{"compound": "gaseous PH2(NMe2)", "method": "PBE0-D3(BJ)", "shortest P-H bond length (center to ligand) [Å]": 1.420, "maximum centre–ligand P–H bond distance [Å]": 1.438, "d(P-N), centre to ligand [Å]": 1.702, "IAO net atomic charge on the central phosphorus atom [e]": 0.35, "Bader charge of the central P atom [e]": 1.74}